Simulation summary

monoclinic HfO$_{2}$(001) sandwiched between TaN(001) electrodes, Hf atom (bonded to 1 H at 1.97 Å and 5 O at 1.99 to 2.26 Å; bonded to the added H; 3.2 Å into the monoclinic HfO2(001) from the electrode's outer plane) at interstitial H (1.8 Å into the monoclinic HfO2(001) from the electrode's outer plane) in a stack by PBEsol ΔSCF on r2SCAN geometries (remark: atoms' shifts narrowly missed their lab check; one small model of the interface; the stack has a lower, rebuilt form; a final state screened by an electron from the metal, up to 1 eV under the poorly screened one; the oxide's binding energies are probably too high) -> difference of the Hf 4f binding energy from that of gaseous HfF4 (the solid's counted from the Fermi level, and the gas's from the vacuum level) -8.05 eV
monoclinic HfO2(001) between Ti3AlC(001) electrodes, Hf atom (bonded to 4 O at 1.98 to 2.47 Å, 1 Al at 2.97 Å and 1 Ti at 3.19 Å; 3.4 Å from the defect's centre; 2.6 Å into the monoclinic HfO2(001) from the electrode's outer plane) at F on O's site (2.7 Å into the monoclinic HfO2(001) from the electrode's outer plane) in a stack by PBEsol ΔSCF on r2SCAN geometries (remark: atoms' shifts narrowly missed their lab check; one small model of the interface; atoms move off their sites; the stack's own moments are left out; a final state screened by an electron from the metal, up to 1 eV under the poorly screened one; the oxide's binding energies are probably too high) -> difference of the Hf 4f binding energy from that of gaseous HfF4 (the solid's counted from the Fermi level, and the gas's from the vacuum level) -9.04 eV